We ran DFT-PBEsol on tetragonal La₂Ni₄P₃ [I4̄m2, no. 119] and found that its bulk modulus is 143 GPa.

When cubic VSi [P2₁3, no. 198] is calculated with DFT-r2SCAN, the bulk modulus is 190 GPa.

When rhombohedral As₂S₂Se [R3̄m, no. 166] is calculated with rev-vdW-DF2, the bulk modulus is 41 GPa.

When rhombohedral MgSc₂SiSe₆ [R3̄, no. 148] is calculated with DFT-HSE06, the bulk modulus is 53 GPa.

When trigonal Ta₂PdNi₃Al₂ [P3m1, no. 156] is calculated with PET-OMat-S (machine-learned potential), the bulk modulus is 184 GPa.

We ran MACE-MPA-0 (machine-learned potential) on tetragonal Ti₄Mn₃Fe [I4/mmm, no. 139] (I4/mmm order with 50% unlike pairs) and found that its bulk modulus is 179 GPa.

We ran PET-MAD-S 1.6 (machine-learned potential) on rhombohedral CdSiCl₆ [R3̄, no. 148] and found that its bulk modulus is 35 GPa.

We ran MACE-MPA-0+D3(BJ) (machine-learned potential) on LuInCl6 [C2/c] and found that its bulk modulus is 11 GPa.

We ran DFT-HSE06 on rhombohedral La₂Rh₃Cd [R3̄m, no. 166] (on the lattice of La2Rh3Zn) and found that its bulk modulus is 142 GPa.

We ran PET-OMAD-S (machine-learned potential) on hexagonal ordered Hg₀.₅Zn₀.₅Te [P6₃mc, no. 186] and found that its bulk modulus is 44 GPa.

When orthorhombic FeCo₃Pd [Imm2, no. 44] is calculated with EAM (force field), the bulk modulus is 166 GPa.

When cubic ReNiSn [F4̄3m, no. 216] (on the lattice of MnNiSn) is calculated with PET-OMat-S (machine-learned potential), the bulk modulus is 157 GPa.